DFT results

Ge5 Se6 Sn1 (P2/m, monoclinic) by PET-OMat-S (machine-learned potential) (remark: without LO-TO splitting) → highest zone-center phonon 175 cm-1
BaCaCd4As4 (Cmmm) by SevenNet-0 (machine-learned potential) (remark: without LO-TO splitting) → highest zone-center phonon 162 cm-1
intermetallic LaGa<sub>2</sub> (P6/mmm, hexagonal), +2% strain along [1-100], no Poisson relaxation by r2SCAN (remark: without LO-TO splitting) → highest zone-center phonon 239 cm-1
Hg1 S1 Te1 Zn1 (R3m, rhombohedral) by optB88-vdW (remark: without LO-TO splitting) → highest zone-center phonon 280 cm-1
RbKS5 (Cm) by MACE-MPA-0 (machine-learned potential) (remark: without LO-TO splitting) → highest zone-center phonon 470 cm-1
intermetallic Ti<sub>5</sub>Cd<sub>2</sub> (C2/m, monoclinic) by PET-OMat-S (machine-learned potential) (remark: without LO-TO splitting) → highest zone-center phonon 237 cm-1
Y3PdNiCuIn3 (P-6) by HSE06 (remark: without LO-TO splitting) → highest zone-center phonon 190 cm-1
C<sub>6</sub>H<sub>3</sub>I<sub>3</sub> (P2<sub>1</sub>2<sub>1</sub>2<sub>1</sub>, orthorhombic), at p = 6 GPa by rVV10 (remark: without LO-TO splitting) → highest zone-center phonon 3126 cm-1
Al2 Cu2 Pd2 Ti1 Zr1 (P-4m2, tetragonal) by SevenNet-l3i5 (machine-learned potential) (remark: without LO-TO splitting) → highest zone-center phonon 279 cm-1
Pb2 Se7 Sn6 Te1 (I4/mmm, tetragonal) by PET-OMAD-S (machine-learned potential) (remark: without LO-TO splitting) → highest zone-center phonon 133 cm-1
VTi5C6 (C2/m) by PET-MAD-S 1.6 (machine-learned potential) (remark: without LO-TO splitting) → highest zone-center phonon 709 cm-1
intermetallic Ag<sub>2</sub>Ni<sub>5</sub> (I4/mmm, tetragonal) by PBEsol (remark: without LO-TO splitting) → highest zone-center phonon 277 cm-1
intermetallic Y<sub>4</sub>AuHg (P4/mmm, tetragonal) by r2SCAN (remark: without LO-TO splitting) → highest zone-center phonon 143 cm-1
intermetallic FeCu<sub>3</sub>Ni<sub>3</sub> (R3m, rhombohedral) by EAM (force field) (remark: without LO-TO splitting) → highest zone-center phonon 295 cm-1
BeCdSi2As4 (I-4) by r2SCAN (remark: without LO-TO splitting) → highest zone-center phonon 472 cm-1
intermetallic CoPtPb<sub>8</sub> (C222, orthorhombic) by PET-OMat-S (machine-learned potential) (remark: without LO-TO splitting) → highest zone-center phonon 138 cm-1
cesium hydride (CsH) (Pm-3m, cubic), (111) biaxial strain, ε<sub>∥</sub> = +3%, ε<sub>⊥</sub> = 0 by PBEsol (remark: without LO-TO splitting) → highest zone-center phonon 354 cm-1
intermetallic Co<sub>4</sub>Pt<sub>5</sub>In (P4/mmm, tetragonal) by PBEsol (remark: without LO-TO splitting) → highest zone-center phonon 259 cm-1
C1 Ge7 (P-43m, cubic) by LDA (remark: without LO-TO splitting) → highest zone-center phonon 509 cm-1
antiperovskite Co<sub>3</sub>CuN by PET-OMat-S (machine-learned potential) (remark: without LO-TO splitting) → highest zone-center phonon 581 cm-1
KInTe (Cmcm) by r2SCAN (remark: without LO-TO splitting) → highest zone-center phonon 182 cm-1
intermetallic ZnCu<sub>7</sub> (Fm-3m, cubic) by GFN1-xTB (tight binding) (remark: without LO-TO splitting) → highest zone-center phonon 138 cm-1
cadmium(II) bromide (CdBr<sub>2</sub>), two-dimensional (2D) nanosheet, uniaxial strain ε<sub>yy</sub> = -1%, y in-plane and ⊥ shortest lattice vector by PBEsol (remark: without LO-TO splitting) → highest zone-center phonon 181 cm-1
MgTaPdAu (P4mm) by PET-OMat-S (machine-learned potential) (remark: without LO-TO splitting) → highest zone-center phonon 241 cm-1